[LDA on r2SCAN+rVV10 geometries] vacuum-separated HfO2 (100) slab containing 8 cation planes and constructed from the tetragonal structure (space group P42/nmc), indexed to lattice parameters 3.6, 3.6 and 5.2 Å, both faces N-substituted, each with 1 × (2 N for 3 O) per 37 Å² cell (remark: not checked against measurements): relative energy of the parent bulk polymorph, referenced to bulk monoclinic P21/c = 114.6 meV per cation